Computed values

Tl3CdNi2F9 in P-3m1, No. 164 by r2SCAN+U => net magnetic moment 0.0 μB per atom
Ca3Ag2Sn in P4/mmm, No. 123 by r2SCAN => field gradient Vzz (Ag) 3.24 ×10²¹ V/m², field gradient's asymmetry (Ag) 0.00, field gradient Vzz (Sn) -16.2 ×10²¹ V/m², field gradient's asymmetry (Sn) 0.00
Ti3InC2 in P63/mmc, No. 194 by r2SCAN => electrons per atom (filled shells, C 2p) 3.4, band centre from the Fermi level (filled shells, C 2p) -3.35 eV
CrPd12Te3 in P4/mmm, No. 123 by r2SCAN => states at Fermi level with spin-orbit coupling 0.88 per eV per atom
HfHSeI in R3m by r2SCAN+rVV10 => field gradient Vzz (Hf) 3.57 ×10²¹ V/m², field gradient's asymmetry (Hf) 0.00, quadrupole coupling size (Hf) 291 MHz, highest NQR line (Hf) 62.4 MHz, field gradient Vzz (H) -0.54 ×10²¹ V/m², field gradient's asymmetry (H) 0.00
Cs2Mn3Se4 in Ibam, No. 72 by r2SCAN+rVV10 => calculated least direct gap 2.29 eV
ZrNbMn2 in P4/mmm by r2SCAN => electrons per atom (filled shells, Zr 4d) 3.2, band centre from the Fermi level (filled shells, Zr 4d) -1.68 eV, electrons per atom (filled shells, Nb 4d) 4.5, band centre from the Fermi level (filled shells, Nb 4d) -2.24 eV, electrons per atom (filled shells, Mn 3d) 5.7, band centre from the Fermi level (filled shells, Mn 3d) -2.47 eV
LaGaSi in P3m1, No. 156 by r2SCAN => states at the Fermi level per eV per atom of its element (La 5d) 0.26, states at the Fermi level per eV per atom of its element (La 4f) 0.10, states at the Fermi level per eV per atom of its element (Ga 4s) 0.040, states at the Fermi level per eV per atom of its element (Ga 4p) 0.13, states at the Fermi level per eV per atom of its element (Si 3p) 0.11
ScRuH3 in Cmc21, 99Ru Mössbauer spectrum by r2SCAN => isomer shift against Ru metal (Ru) -0.31 mm/s, quadrupole coupling (Ru) 0.93 mm/s, field gradient Vzz (Ru) 12.0 ×10²¹ V/m², field gradient's asymmetry (Ru) 0.40
CaScGa in Pnma, No. 62 by r2SCAN shifted to the HSE06 gap => refractive index at 589 nm (along a) 2.72, refractive index at 589 nm (along b) 3.04, refractive index at 589 nm (along c) 2.79
Pd3Pt in Cmmm, No. 65 by r2SCAN => mean Bader charge (Pd) 0.06 e, mean Bader charge (Pt) -0.19 e
CeRhPb in P-62m by r2SCAN => resistivity times mean free path along worst axis 51.4 ×10⁻¹⁶ Ω m²